| crystal | functional | remark | formation energy (against CH4(g) and H2(g)) [eV] |
|---|---|---|---|
| CH₃C(C)C(CC)CHCHCC on Ru(0001) | r2SCAN+rVV10//rev-vdW-DF2 | the same calculation in rev-vdW-DF2 missed its lab check | 11.52 |